Relaxed structures from a DFT study of vanadium (V, which isn't a vacancy) on Si's site next to interstitial F in SiC (P63mc)

They can include metastable forms and reference structures, such as a clean host or a free molecule. Learned potentials proposed many of the starting structures, and made any amorphous part.

A periodic cell (C200FSi199V), relaxed in r2SCAN:
401
Lattice="15.3894 0 0 -7.6947 13.3276 0 0 0 20.1543" pbc="T T T"
Si -0.001 0.001 -0.001
Si 3.078 0 -0.002
Si 6.156 0 -0.001
Si 9.232 0 -0.002
Si 12.31 0.001 -0.002
Si -1.54 2.666 0
Si 1.538 2.666 -0.001
Si 7.698 2.662 -0.001
Si -0.002 5.332 -0.002
Si -4.612 7.996 -0.001
Si -1.54 7.998 -0.002
Si -3.077 10.662 -0.001
Si -0.002 10.663 -0.002
C 6.094 5.237 1.821
C 9.313 5.285 1.826
C 7.745 8.097 1.821
C 0 0.002 1.89
C 3.079 -0.001 1.888
C 12.31 0.001 1.888
C 4.608 2.65 1.888
C 10.781 2.649 1.888
C -1.538 2.665 1.889
C 1.537 2.665 1.89
C 7.698 2.653 1.885
C -3.059 5.332 1.888
C -0.001 5.332 1.888
C 3.058 5.332 1.888
C -4.604 8 1.885
C -1.537 7.999 1.887
C 1.529 7.999 1.887
C 4.57 8.024 1.87
C -6.146 10.677 1.888
C -3.077 10.664 1.888
C -0.002 10.663 1.888
C 3.071 10.669 1.887
C 6.145 10.679 1.888
C -1.54 13.326 1.888
C 1.538 13.325 1.887
Si -0.001 1.778 2.52
Si 3.073 1.771 2.521
Si 6.161 1.775 2.521
Si 9.234 1.774 2.52
Si 12.314 1.773 2.519
Si -1.534 4.443 2.519
Si 1.528 4.441 2.52
Si 4.577 4.422 2.516
Si 7.716 4.442 2.524
Si 10.799 4.427 2.503
Si -3.075 7.11 2.52
Si -0.006 7.108 2.52
Si 3.055 7.104 2.524
V 6.156 7.108 2.509
Si 9.245 7.09 2.524
Si -4.612 9.77 2.521
Si -1.54 9.775 2.519
Si 1.534 9.777 2.519
Si 4.609 9.795 2.524
Si 7.692 9.818 2.516
Si -6.153 12.447 2.521
Si -3.077 12.438 2.52
Si -0.001 12.439 2.519
Si 3.075 12.444 2.52
Si 6.151 12.45 2.52
F 7.703 6.215 3.145
C 0 1.777 4.416
C 3.075 1.775 4.416
C 6.152 1.766 4.42
C 9.238 1.765 4.419
C 12.314 1.775 4.416
C -1.536 4.442 4.416
C 1.536 4.442 4.416
C 4.607 4.436 4.414
C 10.782 4.437 4.409
C -3.065 7.11 4.419
C -0.002 7.108 4.416
C 3.061 7.111 4.419
C -4.609 9.783 4.42
C -1.538 9.775 4.416
C 1.536 9.775 4.416
C 4.605 9.787 4.419
C 7.696 9.786 4.414
C -6.155 12.443 4.416
C -3.078 12.439 4.417
C 0 12.438 4.416
C 3.077 12.441 4.416
C 6.155 12.442 4.416
C 7.699 4.368 4.461
C 6.098 7.141 4.482
C 9.3 7.142 4.461
Si 0 0.002 5.039
Si 3.079 0 5.04
Si 12.311 0.002 5.04
Si -1.539 2.666 5.038
Si 1.538 2.665 5.039
Si 4.615 2.657 5.04
Si 10.774 2.664 5.037
Si -3.076 5.331 5.037
Si -0.002 5.331 5.04
Si 3.072 5.33 5.042
Si -1.535 7.998 5.041
Si 1.527 8 5.042
Si -6.149 10.668 5.04
Si -3.074 10.667 5.041
Si -0.002 10.664 5.04
Si 3.069 10.671 5.042
Si 6.154 10.668 5.042
Si -1.541 13.323 5.041
Si 1.54 13.324 5.041
Si 7.697 2.627 5.067
Si 6.154 5.296 5.055
Si 9.247 5.323 5.053
Si -4.583 8.014 5.067
Si 4.569 8.024 5.059
Si 7.725 8.016 5.055
C 0 0 6.928
C 3.078 0 6.929
C 12.311 0 6.929
C -1.539 2.666 6.928
C 1.539 2.666 6.928
C 4.617 2.664 6.93
C 10.773 2.664 6.929
C -3.076 5.332 6.929
C 0 5.332 6.929
C 3.076 5.332 6.929
C 6.153 5.328 6.939
C 9.239 5.328 6.94
C -1.537 7.998 6.932
C 1.536 7.998 6.931
C 4.605 8.004 6.943
C 7.696 8.001 6.939
C -6.154 10.663 6.93
C -3.075 10.663 6.932
C 0 10.662 6.931
C 3.075 10.664 6.931
C 6.154 10.663 6.929
C -1.539 13.325 6.932
C 1.539 13.325 6.932
C 7.695 2.649 6.951
C -4.602 8.005 6.951
Si 1.539 0.888 7.559
Si 4.617 0.886 7.561
Si 7.695 0.88 7.572
Si 10.772 0.888 7.56
Si 13.85 0.889 7.558
Si 6.157 3.545 7.566
Si 9.234 3.549 7.565
Si -0.001 3.554 7.558
Si 3.078 3.553 7.559
Si 12.311 3.554 7.558
Si -1.539 6.221 7.56
Si 1.537 6.221 7.56
Si 4.613 6.221 7.563
Si 7.698 6.218 7.561
Si 10.778 6.222 7.565
Si -3.07 8.89 7.572
Si -0.001 8.886 7.562
Si 3.069 8.89 7.569
Si 6.153 8.888 7.563
Si 9.242 8.889 7.566
Si -4.615 11.551 7.561
Si -1.539 11.551 7.562
Si 1.537 11.551 7.562
Si 4.615 11.552 7.56
Si 7.695 11.551 7.559
C 1.539 0.889 9.454
C 4.617 0.888 9.456
C 7.695 0.883 9.464
C 10.772 0.888 9.456
C 13.85 0.889 9.454
C 0 3.554 9.454
C 3.078 3.554 9.454
C 6.155 3.553 9.459
C 9.234 3.552 9.459
C 12.312 3.554 9.454
C -1.539 6.22 9.456
C 1.539 6.22 9.455
C 4.616 6.22 9.456
C 7.695 6.22 9.456
C 10.774 6.22 9.459
C -3.073 8.888 9.464
C 0 8.886 9.457
C 3.074 8.887 9.461
C 6.155 8.886 9.456
C 9.235 8.886 9.459
C -4.616 11.551 9.456
C -1.539 11.551 9.457
C 1.538 11.55 9.457
C 4.616 11.551 9.455
C 7.695 11.551 9.454
Si 0 0.001 10.077
Si 3.078 0 10.078
Si 12.311 0 10.077
Si -1.539 2.666 10.076
Si 1.538 2.666 10.077
Si 4.616 2.665 10.079
Si 7.695 2.663 10.08
Si 10.773 2.665 10.079
Si -3.077 5.331 10.079
Si -0.001 5.331 10.077
Si 3.077 5.331 10.078
Si 6.155 5.331 10.078
Si 9.235 5.33 10.079
Si -4.614 7.997 10.08
Si -1.537 7.997 10.081
Si 1.537 7.997 10.08
Si 4.615 7.998 10.079
Si 7.695 7.997 10.078
Si -6.155 10.664 10.079
Si -3.077 10.664 10.082
Si 0 10.662 10.08
Si 3.077 10.664 10.08
Si 6.155 10.663 10.078
Si -1.54 13.326 10.082
Si 1.539 13.326 10.081
C 0 0.001 11.965
C 3.077 0 11.966
C 6.155 -0.001 11.969
C 9.234 -0.001 11.969
C 12.312 0 11.966
C -1.539 2.665 11.965
C 1.538 2.665 11.965
C 4.616 2.665 11.967
C 7.694 2.665 11.968
C 10.773 2.665 11.967
C -3.077 5.331 11.967
C 0 5.331 11.966
C 3.077 5.331 11.966
C 6.155 5.331 11.966
C 9.234 5.331 11.967
C -4.616 7.997 11.968
C -1.538 7.996 11.969
C 1.538 7.997 11.968
C 4.616 7.997 11.966
C 7.694 7.997 11.966
C -6.156 10.663 11.967
C -3.078 10.664 11.969
C 0 10.662 11.968
C 3.077 10.663 11.968
C 6.156 10.663 11.966
Si 0 1.777 12.596
Si 3.077 1.777 12.596
Si 6.155 1.777 12.597
Si 9.234 1.777 12.597
Si 12.312 1.777 12.596
Si -1.539 4.442 12.596
Si 1.538 4.442 12.595
Si 4.616 4.442 12.595
Si 7.695 4.443 12.596
Si 10.773 4.442 12.596
Si -3.077 7.108 12.597
Si 0 7.107 12.598
Si 3.077 7.108 12.595
Si 6.155 7.108 12.595
Si 9.234 7.108 12.596
Si -4.617 9.775 12.597
Si -1.539 9.774 12.598
Si 1.538 9.774 12.597
Si 4.616 9.775 12.595
Si 7.695 9.774 12.595
Si -6.156 12.44 12.596
Si -3.079 12.44 12.598
Si 0 12.439 12.598
Si 3.078 12.44 12.598
Si 6.156 12.44 12.595
C 0 1.777 14.491
C 3.076 1.777 14.491
C 6.154 1.777 14.49
C 9.234 1.777 14.49
C 12.312 1.777 14.491
C -1.538 4.442 14.491
C 1.538 4.442 14.49
C 4.616 4.442 14.49
C 7.694 4.443 14.49
C 10.773 4.442 14.49
C -3.077 7.108 14.49
C -0.001 7.108 14.492
C 3.076 7.108 14.489
C 6.155 7.109 14.489
C 9.233 7.108 14.49
C -4.617 9.775 14.49
C -1.539 9.774 14.492
C 1.538 9.774 14.492
C 4.616 9.775 14.489
C 7.694 9.775 14.49
C -6.157 12.441 14.491
C -3.079 12.44 14.493
C -0.001 12.439 14.492
C 3.078 12.44 14.492
C 6.156 12.441 14.49
Si 0 0.001 15.114
Si 3.077 0.001 15.115
Si 6.155 0 15.114
Si 9.233 0 15.114
Si 12.312 0.001 15.114
Si -1.539 2.666 15.115
Si 1.538 2.666 15.114
Si 4.615 2.665 15.112
Si 7.694 2.665 15.11
Si 10.774 2.665 15.112
Si -3.077 5.33 15.112
Si -0.001 5.331 15.114
Si 3.076 5.33 15.111
Si 6.155 5.331 15.11
Si 9.234 5.331 15.112
Si -4.616 7.997 15.11
Si -1.539 7.997 15.114
Si 1.538 7.997 15.113
Si 4.615 7.998 15.108
Si 7.695 7.997 15.11
Si -6.156 10.664 15.112
Si -3.079 10.663 15.114
Si -0.001 10.663 15.115
Si 3.077 10.663 15.113
Si 6.155 10.664 15.111
C -0.001 0.001 17.004
C 3.077 0.001 17.003
C 6.155 0 17.003
C 9.233 0 17.002
C 12.312 0.001 17.003
C -1.539 2.666 17.004
C 1.538 2.666 17.004
C 4.614 2.664 17
C 7.694 2.663 16.996
C 10.774 2.664 17
C -3.076 5.33 17
C -0.001 5.331 17.003
C 3.074 5.33 16.999
C 6.154 5.331 16.999
C 9.235 5.33 16.999
C -4.615 7.998 16.996
C -1.539 7.997 17.002
C 1.537 7.997 17.001
C 4.613 7.999 16.994
C 7.694 7.998 16.999
C -6.156 10.665 17
C -3.078 10.663 17.003
C -0.001 10.663 17.003
C 3.077 10.664 17.001
C 6.155 10.666 16.999
Si 1.538 0.889 17.634
Si 4.616 0.888 17.633
Si 7.694 0.888 17.632
Si 10.772 0.888 17.633
Si 13.85 0.889 17.635
Si 6.156 3.549 17.623
Si 9.234 3.549 17.626
Si -0.001 3.554 17.635
Si 3.077 3.554 17.632
Si 12.311 3.554 17.634
Si -1.539 6.22 17.633
Si 1.537 6.22 17.632
Si 4.611 6.221 17.62
Si 7.696 6.219 17.627
Si 10.777 6.222 17.626
Si -3.078 8.886 17.632
Si -0.002 8.886 17.633
Si 3.074 8.887 17.626
Si 6.151 8.889 17.62
Si 9.238 8.888 17.622
Si -4.617 11.552 17.633
Si -1.54 11.551 17.634
Si 1.537 11.552 17.633
Si 4.615 11.552 17.632
Si 7.694 11.552 17.632
C 1.539 0.889 19.53
C 4.616 0.887 19.528
C 7.693 0.886 19.526
C 10.772 0.886 19.528
C 13.85 0.889 19.53
C 6.155 3.543 19.514
C 9.234 3.544 19.514
C 0 3.555 19.53
C 3.077 3.555 19.53
C 12.311 3.554 19.53
C -1.537 6.221 19.528
C 1.536 6.221 19.528
C 4.606 6.224 19.512
C 7.697 6.218 19.524
C 10.782 6.224 19.514
C -3.077 8.887 19.526
C -0.002 8.887 19.528
C 3.071 8.889 19.522
C 6.146 8.892 19.512
C 9.242 8.891 19.514
C -4.616 11.552 19.528
C -1.54 11.551 19.529
C 1.537 11.551 19.528
C 4.614 11.552 19.528
C 7.694 11.551 19.53
Si 3.072 5.332 20.149
Si 6.142 5.324 20.11
Si 9.255 5.319 20.133
Si 4.611 8 20.126
Si 7.694 8.012 20.11
Si 6.152 10.667 20.149
Si 4.616 2.662 20.151
Si 10.772 2.662 20.152
Si -3.075 5.333 20.152
Si 1.534 7.998 20.15
Si -6.153 10.665 20.151
Si 3.074 10.666 20.15

A periodic cell (C200FSi199V, charge -1, net moment 1 μB), relaxed in r2SCAN:
401
Lattice="15.3894 0 0 -7.6947 13.3276 0 0 0 20.1543" pbc="T T T"
Si -0.002 0.003 0
Si 6.158 0.003 0
Si 9.233 0.001 -0.001
Si 12.311 0.001 -0.001
Si 1.535 2.666 0
Si 4.62 2.666 0
Si 7.695 2.664 0
Si 10.772 2.664 -0.001
Si 13.849 2.664 0
Si -0.002 5.331 0.001
Si 3.078 5.331 0.001
Si 6.157 5.331 0.001
Si 9.234 5.326 0.001
Si 12.311 5.326 0.001
Si -1.542 7.995 0
Si 1.537 7.998 0.001
Si 4.618 7.998 0.001
Si 7.697 7.995 0
Si 10.772 7.986 -0.001
Si 3.078 10.664 -0.001
C 3.078 0.096 1.826
C -2.943 10.683 1.799
C 9.099 10.683 1.799
C 6.167 0.016 1.885
C 9.236 0 1.888
C 12.309 0 1.888
C 15.378 0.016 1.885
C 1.529 2.684 1.888
C 4.626 2.684 1.888
C 7.696 2.664 1.888
C 10.772 2.66 1.888
C 13.849 2.664 1.888
C -0.001 5.332 1.889
C 3.078 5.334 1.89
C 6.156 5.332 1.889
C 9.224 5.309 1.889
C 12.321 5.309 1.889
C 10.772 7.887 1.87
C -1.533 7.982 1.889
C 1.54 7.996 1.89
C 4.615 7.996 1.89
C 7.688 7.982 1.889
C 0.023 10.664 1.887
C 3.078 10.663 1.888
C 6.133 10.664 1.887
Si -0.003 1.777 2.519
Si 3.078 1.805 2.502
Si 6.158 1.777 2.519
Si 9.233 1.775 2.518
Si 12.312 1.775 2.518
Si -1.537 4.434 2.519
Si 1.535 4.448 2.519
Si 4.62 4.448 2.519
Si 7.692 4.434 2.519
Si 10.772 4.436 2.518
Si -3.076 7.087 2.517
Si 0.001 7.104 2.519
Si 3.078 7.109 2.519
Si 6.155 7.104 2.519
Si 9.231 7.087 2.517
V -4.617 9.777 2.503
Si -1.517 9.764 2.504
Si 1.545 9.775 2.519
Si 4.61 9.775 2.519
Si 7.673 9.764 2.504
Si -6.145 12.447 2.521
Si -3.089 12.447 2.521
Si -0.004 12.445 2.518
Si 3.078 12.44 2.518
Si 6.159 12.445 2.518
F -4.617 11.557 3.135
C -0.008 1.786 4.42
C 3.078 1.788 4.41
C 6.163 1.786 4.42
C 9.234 1.777 4.416
C 12.31 1.777 4.416
C -1.538 4.44 4.417
C 1.538 4.446 4.416
C 4.617 4.446 4.416
C 7.693 4.44 4.417
C 10.772 4.438 4.417
C -3.073 7.09 4.42
C 0.001 7.106 4.416
C 3.078 7.108 4.416
C 6.154 7.106 4.416
C 9.228 7.09 4.42
C -1.531 9.769 4.411
C 1.541 9.773 4.416
C 4.614 9.773 4.416
C 7.687 9.769 4.411
C 0.011 12.442 4.419
C 3.078 12.439 4.416
C 6.145 12.442 4.419
C -4.617 9.707 4.533
C -6.216 12.476 4.464
C -3.018 12.476 4.464
Si 3.078 0.009 5.047
Si 9.237 0 5.038
Si 12.308 0 5.038
Si -1.541 2.667 5.039
Si 1.538 2.666 5.035
Si 4.617 2.666 5.035
Si 7.696 2.667 5.039
Si 10.772 2.664 5.038
Si 0 5.331 5.037
Si 3.078 5.331 5.036
Si 6.156 5.331 5.037
Si 9.231 5.323 5.039
Si 12.314 5.323 5.039
Si -1.541 7.994 5.034
Si 1.538 7.997 5.036
Si 4.617 7.997 5.036
Si 7.696 7.994 5.034
Si 0 10.663 5.035
Si 3.078 10.662 5.037
Si 6.155 10.663 5.035
Si 6.182 0.016 5.065
Si 15.363 0.016 5.065
Si 10.772 7.956 5.065
Si -3.066 10.662 5.056
Si 9.221 10.662 5.056
C 3.078 0.006 6.941
C 9.236 0.001 6.931
C 12.309 0.001 6.931
C 1.538 2.667 6.929
C 4.618 2.667 6.929
C 7.697 2.666 6.932
C 10.772 2.664 6.931
C 13.848 2.666 6.932
C -0.001 5.331 6.929
C 3.078 5.331 6.928
C 6.156 5.331 6.929
C 9.234 5.326 6.933
C 12.311 5.326 6.933
C -1.54 7.995 6.928
C 1.538 7.997 6.928
C 4.617 7.997 6.928
C 7.695 7.995 6.928
C -3.07 10.664 6.949
C 0.001 10.663 6.929
C 3.078 10.663 6.929
C 6.154 10.663 6.929
C 9.225 10.664 6.949
C 6.17 0.009 6.953
C 15.374 0.009 6.953
C 10.772 7.975 6.956
Si 1.535 0.89 7.563
Si 4.62 0.89 7.563
Si 7.701 0.892 7.57
Si 10.772 0.888 7.56
Si 13.844 0.892 7.57
Si -0.001 3.554 7.558
Si 3.078 3.553 7.556
Si 6.156 3.554 7.558
Si 9.234 3.553 7.561
Si 12.311 3.553 7.561
Si -1.54 6.219 7.558
Si 1.538 6.219 7.556
Si 4.617 6.219 7.556
Si 7.696 6.219 7.558
Si 10.772 6.209 7.572
Si -3.079 8.882 7.563
Si -0.002 8.886 7.556
Si 3.078 8.885 7.556
Si 6.157 8.886 7.556
Si 9.235 8.882 7.563
Si -4.617 11.552 7.561
Si -1.534 11.555 7.567
Si 1.539 11.551 7.558
Si 4.616 11.551 7.558
Si 7.69 11.555 7.567
C 1.537 0.89 9.46
C 4.618 0.89 9.46
C 7.699 0.891 9.464
C 10.772 0.889 9.457
C 13.845 0.891 9.464
C -0.001 3.554 9.455
C 3.078 3.554 9.454
C 6.156 3.554 9.455
C 9.234 3.553 9.458
C 12.311 3.553 9.458
C -1.54 6.219 9.455
C 1.538 6.22 9.453
C 4.617 6.22 9.453
C 7.695 6.219 9.455
C 10.772 6.213 9.465
C -3.078 8.883 9.46
C 0 8.885 9.454
C 3.078 8.885 9.453
C 6.156 8.885 9.454
C 9.233 8.883 9.46
C -4.617 11.551 9.459
C -1.536 11.552 9.462
C 1.539 11.551 9.455
C 4.616 11.551 9.455
C 7.691 11.552 9.462
Si -0.002 0.002 10.08
Si 3.078 0.001 10.078
Si 6.158 0.002 10.08
Si 9.235 0 10.08
Si 12.31 0 10.08
Si -1.54 2.667 10.08
Si 1.538 2.666 10.077
Si 4.617 2.666 10.077
Si 7.696 2.667 10.08
Si 10.772 2.665 10.079
Si -3.078 5.329 10.081
Si -0.001 5.331 10.076
Si 3.078 5.331 10.075
Si 6.156 5.331 10.076
Si 9.233 5.329 10.081
Si -1.539 7.996 10.077
Si 1.538 7.997 10.075
Si 4.617 7.997 10.075
Si 7.694 7.996 10.077
Si 10.772 7.994 10.079
Si -6.157 10.662 10.078
Si -3.077 10.662 10.078
Si 0.001 10.662 10.078
Si 3.078 10.662 10.076
Si 6.154 10.662 10.078
C -0.001 0.001 11.968
C 3.078 0.001 11.967
C 6.156 0.001 11.968
C 9.235 0 11.968
C 12.31 0 11.968
C -1.539 2.667 11.968
C 1.539 2.667 11.966
C 4.616 2.667 11.966
C 7.695 2.667 11.968
C 10.772 2.665 11.968
C -3.077 5.33 11.969
C 0 5.331 11.966
C 3.078 5.332 11.965
C 6.155 5.331 11.966
C 9.232 5.33 11.969
C -4.617 7.996 11.968
C -1.538 7.996 11.967
C 1.539 7.996 11.965
C 4.616 7.996 11.965
C 7.693 7.996 11.967
C -6.156 10.662 11.967
C -3.078 10.662 11.967
C 0.001 10.661 11.967
C 3.078 10.662 11.965
C 6.154 10.661 11.967
Si 0 1.779 12.596
Si 3.078 1.778 12.596
Si 6.155 1.779 12.596
Si 9.233 1.777 12.598
Si 12.311 1.777 12.598
Si -1.538 4.443 12.598
Si 1.539 4.444 12.596
Si 4.616 4.444 12.596
Si 7.693 4.443 12.598
Si 10.772 4.442 12.598
Si -3.078 7.108 12.597
Si 0 7.108 12.596
Si 3.078 7.108 12.596
Si 6.155 7.108 12.596
Si 9.233 7.108 12.597
Si -4.617 9.774 12.596
Si -1.539 9.773 12.596
Si 1.539 9.773 12.596
Si 4.616 9.773 12.596
Si 7.694 9.773 12.596
Si -6.156 12.439 12.596
Si -3.078 12.439 12.596
Si 0 12.439 12.596
Si 3.078 12.438 12.598
Si 6.155 12.439 12.596
C 0 1.779 14.489
C 3.078 1.779 14.49
C 6.155 1.779 14.489
C 9.233 1.777 14.492
C 12.311 1.777 14.492
C -1.538 4.443 14.492
C 1.539 4.444 14.49
C 4.616 4.444 14.49
C 7.693 4.443 14.492
C 10.772 4.443 14.492
C -3.077 7.108 14.49
C 0.001 7.108 14.49
C 3.078 7.108 14.491
C 6.154 7.108 14.49
C 9.232 7.108 14.49
C -4.617 9.773 14.49
C -1.538 9.773 14.49
C 1.54 9.772 14.489
C 4.615 9.773 14.489
C 7.694 9.773 14.49
C -6.156 12.44 14.489
C -3.078 12.44 14.489
C 0.001 12.439 14.489
C 3.078 12.438 14.492
C 6.154 12.439 14.489
Si -0.001 0.002 15.11
Si 3.078 0.001 15.113
Si 6.156 0.002 15.11
Si 9.233 0 15.115
Si 12.311 0 15.115
Si -1.539 2.666 15.115
Si 1.539 2.668 15.114
Si 4.616 2.668 15.114
Si 7.694 2.666 15.115
Si 10.772 2.666 15.116
Si -3.077 5.331 15.115
Si 0 5.332 15.116
Si 3.078 5.332 15.116
Si 6.155 5.332 15.116
Si 9.232 5.331 15.115
Si -4.617 7.996 15.112
Si -1.538 7.996 15.114
Si 1.539 7.997 15.116
Si 4.616 7.997 15.116
Si 7.693 7.996 15.114
Si -6.156 10.662 15.114
Si -3.078 10.662 15.114
Si 0.001 10.661 15.112
Si 3.078 10.661 15.115
Si 6.154 10.661 15.112
C -0.003 0.004 16.992
C 3.078 0.004 16.998
C 6.158 0.004 16.992
C 9.234 0 17.001
C 12.311 0 17.001
C -1.539 2.666 17.001
C 1.538 2.669 16.999
C 4.617 2.669 16.999
C 7.695 2.666 17.001
C 10.772 2.665 17.003
C -3.077 5.33 17.001
C 0 5.332 17.003
C 3.078 5.332 17.004
C 6.155 5.332 17.003
C 9.232 5.33 17.001
C -1.537 7.995 17
C 1.539 7.997 17.004
C 4.616 7.997 17.004
C 7.693 7.995 17
C 10.772 7.993 16.995
C -3.076 10.662 16.999
C 0.004 10.661 16.996
C 3.078 10.662 17.002
C 6.152 10.661 16.996
C 9.232 10.662 16.999
Si 1.535 0.891 17.628
Si 4.621 0.891 17.628
Si 7.695 0.889 17.633
Si 10.772 0.888 17.635
Si 13.85 0.889 17.633
Si -0.001 3.555 17.635
Si 3.078 3.554 17.635
Si 6.156 3.555 17.635
Si 9.233 3.553 17.635
Si 12.311 3.553 17.635
Si -1.539 6.219 17.635
Si 1.538 6.22 17.636
Si 4.617 6.22 17.636
Si 7.695 6.219 17.635
Si 10.772 6.216 17.631
Si -3.079 8.881 17.629
Si -0.001 8.886 17.635
Si 3.078 8.885 17.636
Si 6.156 8.886 17.635
Si 9.234 8.881 17.629
Si -4.617 11.553 17.633
Si -1.533 11.556 17.621
Si 1.539 11.551 17.633
Si 4.616 11.551 17.633
Si 7.688 11.556 17.621
C 1.529 0.896 19.513
C 4.626 0.896 19.513
C 7.698 0.891 19.525
C 10.772 0.888 19.528
C 13.847 0.891 19.525
C -0.003 3.556 19.528
C 3.078 3.555 19.53
C 6.158 3.556 19.528
C 9.234 3.551 19.527
C 12.311 3.551 19.527
C -1.54 6.217 19.529
C 1.538 6.22 19.531
C 4.617 6.22 19.531
C 7.695 6.217 19.529
C 10.772 6.208 19.519
C -3.079 8.875 19.515
C -0.001 8.886 19.53
C 3.078 8.885 19.53
C 6.156 8.886 19.53
C 9.234 8.875 19.515
C -4.617 11.555 19.522
C -1.523 11.561 19.501
C 1.542 11.552 19.527
C 4.614 11.552 19.527
C 7.678 11.561 19.501
Si 3.078 0.021 20.137
Si -3.056 10.661 20.12
Si 9.212 10.661 20.12
Si 0.001 10.667 20.151
Si 6.154 10.667 20.151
